DFT results

[r2SCAN+rVV10] polar orthorhombic Hf0.5Zr0.5O2(001) thin film (space group Pca2_1) with cobalt-terminated CoSi2(001) top and bottom electrodes shorted together, 8 cation planes thick, ordered alloy, fluorite-type CoSi2 strained to fit the film, abrupt single-domain model, polarization counted from cubic fluorite, planes counted from the interface that the polarization points away from (remark: not checked against measurements; the electrode is strained by up to 5.1%): average cation charge from Bader analysis in cation layer 1 = 2.61 e, average cation charge from Bader analysis in cation layer 2 = 2.66 e, average cation charge from Bader analysis in cation layer 3 = 2.66 e, average cation charge from Bader analysis in cation layer 4 = 2.67 e, average cation charge from Bader analysis in cation layer 5 = 2.67 e, average cation charge from Bader analysis in cation layer 6 = 2.67 e